Computed values

the surface reaction CH3CCCCH(ads) + O(ads) → CH2CCCCH(ads) + OH(ads) on Mo(110) was studied in RPBE//rev-vdW-DF2 (remark: not checked against measurements), where its reaction energy (each species adsorbed separately) equals 1.25 eV.
Within optB88-vdW//rev-vdW-DF2, the surface reaction CH3C(C)C(CH2)O(ads) + O(ads) → CH3C(C)C(CH)O(ads) + OH(ads) on Ru(0001) (remark: not checked against measurements) is found to have a reaction energy (each species adsorbed separately) of 0.84 eV.
The reaction [C4H10O3Si]H* + RuO4 → [C4H10O3Si]ORuO2(OH)* at a full inhibitor layer of butyltrihydroxysilane (bound by Si(nBu)(OH)3 → SiC4H11O3* + H*; 2.8 per nm²) on methyl-functionalized amorphous SiO2 (model of SiOCH) with 2.8 Si-CH3/nm² and 1.4 OH/nm² (cell footprint 1.45 nm²) was studied in optB88-vdW//r2SCAN+rVV10 (remark: not checked against measurements; one patch of a glass that a learned potential made; the slab may have a lower form), where its reaction energy (from the separated reactants to the adsorbed products) equals -0.90 eV.